Compound & Space group & Functional & avg. Im ε_inter for λ from 800 to 2500 nm \\
\hline
Y3Co2Si7 & No. 38 & r2SCAN meta-GGA & 29 \\
MgPd9Zn2 & No. 123 & r2SCAN meta-GGA & 36 \\